First-principles data

Formula, Space group, System, Method, Maximum site-projected spin moment [Bohr magnetons]
ordered Ge0.5Si0.5CrSe3, R3, "free-standing 2D crystal, 2-layer", HSEsol, 3.112